Calculated properties

MS-B86bl run on FeCo3Ni4 (space group Immm) (remark: doubtful: it includes the strain energy of another functional's geometry) finished: formation energy = -0.05 eV per atom